First-principles data

amorphous 2:3:1 indium-gallium-zinc oxide, O atom (bonded to 1 In and 3 Ga; 2.76 Å from the defect) at an O vacancy holding one H (charge +1; as H on metal; the missing O was bonded to 1 In and 2 Ga; nearest metals Ga at 1.7 Å, In at 2.0 Å, Ga at 2.8 Å, Ga at 2.9 Å and Ga at 3.3 Å) by DFT (r2SCAN) (remark: not checked against measurements; a learned potential made the glass; without the cell's charged background, about 0.2 eV higher per unit of positive charge; with the core hole its sign may differ) => initial-state O 1s binding-energy shift (relative to its element's mean in the defect-free film) 0.68 eV, initial-state O 1s binding-energy shift (relative to the same atom without the defect) 0.05 eV
reaction Mo(C6H6)* → Mo* + C6H6* on Mo(110) precovered with 4.5 CN per nm², supercell area of 1.12 nm² by optB88-vdW//rev-vdW-DF2 (remark: the same calculation in rev-vdW-DF2 missed its lab check on clean surfaces' barriers; the layer rearranges into a higher form than its reference, and a lower one may exist; the clean surface was searched harder than the layer; only an estimate, as no saddle converged; it binds differently on the clean surface) => energy of the transition state less that on the clean surface, both relative to the gas 1.66 eV
diamond (C), vacancy, charge-state-specific ground-state geometry by hybrid DFT (HSE06) (remark: the spin is unsure) => transition level above valence band (0/-1) 2.25 eV, pressure coefficient of the transition level's height above the valence band (0/-1) -1 meV/GPa, pressure coefficient of the transition level's depth below the conduction band (0/-1) 6 meV/GPa
non-crystalline InGaZnO4, O atom (bonded to 2 In and 2 Ga; 2.96 Å from the defect) at an O vacancy (charge 0; the missing O was bonded to 2 Ga and 1 Zn; nearest metals Ga at 1.6 Å, Zn at 1.6 Å, Ga at 1.7 Å, Zn at 3.1 Å and In at 3.3 Å) by DFT (r2SCAN) (remark: such values missed their lab check; a learned potential made the glass) => quadrupole coupling C_Q of ¹⁷O 4.07 MHz, field-gradient asymmetry η 0.43